Calculated properties

With r2SCAN, we obtain for Ga on In's site next to W on In's site in bixbyite In2O3 in Ia-3 (charge +3, on the In site with 6 O at 2.13 to 2.23 Å, atom: O with 1 Ga at 2.05 Å, 1 W at 2.10 Å, 2 In at 2.30 to 2.35 Å and 1 O at 2.56 Å, 2.1 Å from the defect) a QTAIM atomic charge of O in the ground state of -1.27 e and an O Bader charge variation ΔQ with respect to the perfect lattice of 0.02 e.